First-principles data

According to DFT-PBEsol, ordered Hf0.2Zr0.4Ti0.4N (R3m) ((0001) biaxial strain, ε = +0.75%) has a strain normal to the (0001) plane of -0.598 %.
According to DFT-PBEsol, PbGeCSi (P3m1) (-3.6% biaxial strain in the (0001) plane) has a strain normal to the (0001) plane of 1.651 %.
At the DFT-PBEsol level, ordered Mg0.5Zn0.5O (R-3m) ((0001) biaxial strain, ε = -1.5%) shows a strain normal to the (0001) plane of 0.940 %.
According to DFT-PBE, wurtzite InAs (P63mc) ((0001) biaxial strain, ε = -1.5%) has a strain normal to the (0001) plane of 0.794 %.
According to DFT-PBEsol, ordered ZnGa1.5Al0.5O4 (R-3m) ((0001) biaxial strain, ε = +0.75%) has a strain normal to the (0001) plane of -0.492 %.
At the PBE+D3(BJ) level, MoReSn2S8 (P3m1) ((0001) biaxial strain, ε = -3%) shows a strain normal to the (0001) plane of 0.954 %.
According to DFT-PBEsol, ordered In0.5Ga0.5P0.5Sb0.5 (R3m) ((0001) biaxial strain, ε = +1.5%) has a strain normal to the (0001) plane of -0.753 %.
At the PBE+D3(BJ) level, Bi2Te3 (R-3m) (-0.75% biaxial strain in the (0001) plane) shows a strain normal to the (0001) plane of 0.843 %.